Computed values

At the PET-OMat-S (machine-learned potential) level, the (110) surface of B2 VRu (Pm-3m) (4.2 Å film) shows a surface energy of 2.20 J/m2.